Calculations on the initial uptake of HfCl4 with no inhibitor on bare Cu(111) versus hydroxylated hexagonal La2O3(0001), with 10.0 OH per nm² (precursor at 10 Pa) with transition-state theory on rev-vdW-DF2//r²SCAN+rVV10 (no better than guessing on published processes) (remark: this method missed its lab check on sticking probabilities; first steps on ideal surfaces, not a film's selectivity; the limits are for a further step that takes 1 s or no time; the slab has a lower form; this approach missed its lab check on selectivity; uptake on La2O3 may be too high) yield a lower bound on log10(r_uptake on Cu(111) / r_uptake on La2O3) at 150 °C of -8.8, a lower bound on log10(r_uptake on Cu(111) / r_uptake on La2O3) at 250 °C of -10.2, a lower bound on log10(r_uptake on Cu(111) / r_uptake on La2O3) at 350 °C of -11.1, an upper end of the range of log10(rate on Cu(111) / rate on La2O3) for uptake at 150 °C of 0.0, an upper end of the range of log10(rate on Cu(111) / rate on La2O3) for uptake at 250 °C of 0.0 and an upper end of the range of log10(rate on Cu(111) / rate on La2O3) for uptake at 350 °C of -0.1.